Simulation summary

MgAuZn2 (space group Cmcm); a search for other structures (r2SCAN, from learned potentials' guesses); energy of the lowest competing structure found in a search relative to this crystal -65 meV per atom
rhombohedral Sc$_5$Zr$_3$N$_8$ (space group R-3m, No. 166); a search for other structures (r2SCAN, from learned potentials' guesses); energy of the lowest competing structure found in a search relative to this crystal -5 meV per atom